First-principles data

Formula; Functional; Remark; Zero-frequency dielectric constant
glassy zinc aluminum gallium oxide (Al/(Zn+Al+Ga) = 0.25, Ga/(Zn+Al+Ga) = 0.08); r²SCAN; a learned potential made the glass; 11.2
glassy hafnium zirconium titanium aluminum oxide (Zr/(Hf+Zr+Ti+Al) = 0.36, Ti/(Hf+Zr+Ti+Al) = 0.09, Al/(Hf+Zr+Ti+Al) = 0.05); r²SCAN; a learned potential made the glass; 21.1